First-principles data

* LiNb$_{13}$O$_{33}$ (C2/m, #12), applied [100]–[010] shear of +2.25%: HSE06 hybrid DFT tangential stress 0.399 GPa